Ti2CN [Cmmm], (010) surface, 10.6 Å film by PET-OMAD-S (machine-learned potential) => surface energy per unit area 1.70 J m-2
B4 MgO (11-20) surface, 9.9-Å-thick slab by r2SCAN+D4 => surface energy per unit area 1.63 J m-2; vs expt.: MgO (Fm-3m): mean surface energy = 1 J/m² (298 K, in vacuum)
Ga3P2As [I-4m2], (100) surface, 5.8 Å film by SCAN (remark: doubtful: it includes the strain energy of another functional's geometry) => surface energy per unit area 0.90 J m-2
CsNaF2 (11-20) surface [R-3m], 3.8-Å-thick slab by DFT-PBE => surface energy per unit area 0.08 J m-2
Bi2O2S (100) surface [I4/mmm], 5.7-Å-thick slab by SCAN (remark: doubtful: it includes the strain energy of another functional's geometry) => surface energy per unit area 0.95 J m-2
MgPbS2 [Pmmn], (010) surface, 17.1 Å film by DFT (r2SCAN) => surface energy per unit area 0.15 J m-2
WMoC (11-20) surface [P3m1], 7.6-Å-thick slab by DFT-PBEsol => surface energy per unit area 3.52 J m-2
AlN [Fm-3m], (110) surface, 10.0 Å film by BLYP (remark: doubtful: it includes the strain energy of another functional's geometry) => surface energy per unit area 2.65 J m-2
alpha-cristobalite SiO2 [P41212], (100) surface, 7.4 Å film by DFT (LDA) => surface energy per unit area 0.60 J m-2; vs expt.: SiO2 (amorphous): mean surface energy = 0.259 J/m² (296 K, surface enthalpy, dried precipitated silica gel, heat of solution calorimetry)
half-Heusler LiZnN (110) surface, 10.4-Å-thick slab by PET-MAD-S 1.6 (machine-learned potential) => surface energy per unit area 1.14 J m-2
HfZrC2 [R-3m], (10-10) surface, 5.7 Å film by DFT-PBE (remark: doubtful: it includes the strain energy of another functional's geometry) => surface energy per unit area 3.81 J m-2
InGaAsBi (11-20) surface [R3m], 4.5-Å-thick slab by PET-OMat-S+D3(BJ) (machine-learned potential) => surface energy per unit area 0.49 J m-2
TiSiGe (001) surface [P2/c], 6.0-Å-thick slab by DFT-PBE (remark: doubtful: it includes the strain energy of another functional's geometry) => surface energy per unit area 1.62 J m-2
GaAlPSb (11-20) surface [P3m1], 6.2-Å-thick slab by revPBE (remark: doubtful: it includes the strain energy of another functional's geometry) => surface energy per unit area 0.38 J m-2
Zr2OsCu (110) surface [P4/mmm], 4.6-Å-thick slab by PET-OMAD-S (machine-learned potential) => surface energy per unit area 1.53 J m-2
Ag3As [P63/mmc], (0001) surface, 9.6 Å film by RPBE (remark: doubtful: it includes the strain energy of another functional's geometry) => surface energy per unit area 0.42 J m-2